DFT results

compound & symmetry & case & method & result \\
\hline
Sr$_2$Ca$_2$As$_2$O & I4/mmm & - & r2SCAN meta-GGA & theoretical minimum direct energy gap 1.49 eV \\
CuBS$_2$ & I$\bar{4}$2d & carriers: electrons & a thermal average over PBEsol's bands (fitted to HSE06's, with spin-orbit coupling) & n-type conductivity effective mass from HSE06 bands 0.426 m0 \\
Cs3KFeCrO8 & P3m1 & - & r²SCAN+U & heat of formation -1.75 eV atom⁻¹ \\
Na$_2$W$_2$O$_7$ & Cmc2$_1$ & - & DD-r²SCANH with spin-orbit coupling & DD-r2SCANH minimum direct gap minus fundamental gap 0.27 eV \\